DFT results

Compound; Case; Theory; Forming H–Br bond length [angstrom]; H–Br Mayer bond order (forming bond)
W(NH2)2Br3 + NH3 → W(NH2)3Br2 + HBr TS (protolysis, gas phase); on the doublet potential energy surface; ωB97X-D3(BJ); 1.59; 0.68